[r2SCAN ΔSCF] amorphous InGaZnO4, O atom (of a hydroxyl; neighbours Ga at 1.89 Å (which has 4 O), Zn at 2.14 Å (4 O), Zn at 2.43 Å (4 O); H at 0.980 Å; 0.98 Å from the defect) at interstitial H (charge -1; as a hydroxyl; nearest metals Ga at 2.3 Å, Ga at 2.4 Å, Ga at 2.7 Å, Zn at 2.7 Å and Zn at 2.7 Å) (remark: a learned potential made the glass; the structure isn't a minimum in HSE06; it may ionize in a larger cell; metals trap two of the electrons, and in HSE06 such forms are almost never as stable as charge +1; includes a lasting rearrangement of the glass; without the cell's charged background, about 0.2 eV higher per unit of positive charge): O 1s core-level binding energy shift relative to the O average in the defect-free film = 1.50 eV
[HSE06-D3(BJ)//r2SCAN+rVV10] β-Si₃N₄(0001) (OH: 6.0 nm⁻², NH: 6.0 nm⁻²), etch step (*N)2(*NH)Si(OH) + HF(g) → (*N)(*NH)SiF(OH) + *NH (HF breaking the Si-N back bond (to *N)), 1.50 nm² cell (remark: one edge is a state of the slab's back; the surface is metastable, as it has a lower form): theoretical initial thin-slab band gap including surface states = 5.02 eV, highest occupied orbital energy of the initial slab on the absolute vacuum scale = -7.26 eV, vacuum-referenced lowest unoccupied eigenvalue of the slab prior to the step = -2.24 eV, theoretical energy gap Eg of the thin slab with its surface states after reaction, before product desorption = 5.05 eV
[HSE06 on r2SCAN geometries] bulk SiGe (F-43m) in which In substitutes for 6.25% of the Ge (N_In = 1.5×10²¹ cm⁻³), ordered alloy, periodic array of neutral dopants, at the undoped r2SCAN lattice, no spin-orbit coupling (remark: this method missed its lab check): theoretical ΔEg (undoped host, same hole density, jellium background) = 0.002 eV, conductivity effective mass of the undoped host with an equal hole concentration in jellium = 0.348 m₀, unscreened intraband plasma energy ħω_p of the undoped host cell charged with an equal number of holes in jellium = 2.41 eV
[ωB97X-D3(BJ)] gaseous Zr(NEtMe)3⁺, singlet, rearranged, cation of: tris(ethylmethylamido)zirconium: charge on the Zr atom from Hirshfeld population analysis (HPA) = 0.68 e
[transition-state theory on PBE0-D3(BJ)] the gas-phase reaction GeCp2 + H2O → GeCp(OH) + CpH (remark: not checked against measurements; the barrier from the reactants' complex may be much higher): log10 of the pseudo-first-order rate coefficient (s⁻¹) at 200 °C under 100 Pa of the co-reactant = -3.2, log10 of the pseudo-first-order rate coefficient (s⁻¹) at 300 °C under 100 Pa of the co-reactant = -2.3, log10 of the pseudo-first-order rate coefficient (s⁻¹) at 400 °C under 100 Pa of the co-reactant = -1.6
[r2SCAN+rVV10] freestanding ZrO₂ membrane with (112) faces and 8 cation layers, derived from the tetragonal P42/nmc polymorph, indexed on a 3.6 × 3.6 × 5.2 Å cell, with 1 × (O replaced by NH) on each face per 37 Å² cell (remark: not checked against measurements; it may have no barrier to the lower form; only metastable): average bond length of surface NH bridging 2 metal atoms = 2.17 angstrom, average Bader charge on surface NH groups coordinated to 2 metal atoms = -1.17 e, mean d(M–O_3c) at the surface = 2.17 angstrom, average Bader charge of 3-fold coordinated surface O = -1.31 e
[transition-state theory on r2SCAN+rVV10] hydrogenated amorphous silicon carbonitride (a-SiCN:H, 39 at.% H, Si₃₆N₂₂C₂₈H₅₄ cell), reaction Si-H + H2 → Si-H + H2 of one molecule with one Si-H bond, at one 1.46 Å bond picked for a low product, with the attacked Si bonded to 1 H and 3 N, and the leaving H to 1 Si (remark: not checked against measurements; the glass is a bond-switching model; other bonds change too; no tunnelling or back reaction): log10 prefactor (s⁻¹, incl. ZPE term, 25 °C) = 11.7, lg k at 400 °C (rate constant k in s⁻¹, reactant molecule already beside the bond) = -11.0, reaction rate per bond at 400 °C in equilibrium with a gas reservoir at 1 bar (log10 of the value in s⁻¹) = -15.8, log10 prefactor (s⁻¹, incl. ZPE term, 400 °C) = 11.4, lg k at 900 °C (rate constant k in s⁻¹, reactant molecule already beside the bond) = -1.7, reaction rate per bond at 900 °C in equilibrium with a gas reservoir at 1 bar (log10 of the value in s⁻¹) = -6.2
[transition-state theory on optB88-vdW//r2SCAN+rVV10 (no better than guessing on published processes)] pristine TiN(100) against an amorphous SiO₂ surface carrying 4.1 OH groups per nm², initial uptake of ZrCl4 after the inhibitor butanethiol (100 Pa; a layer with a one-molecule gap in each cell wherever it stays), precursor at 10 Pa (remark: r2SCAN+rVV10 missed its lab check on sticking probabilities; first steps on ideal surfaces, not a film's selectivity; one patch of a glass that a learned potential made; the slab has a lower form; this approach missed its lab check on selectivity; uptake on TiN(100) is rough): lg of the uptake rate on TiN(100) relative to that on SiO₂, at 150 °C = -13.9, lg of the uptake rate on TiN(100) relative to that on SiO₂, at 250 °C = -12.2, lg of the uptake rate on TiN(100) relative to that on SiO₂, at 350 °C = -11.0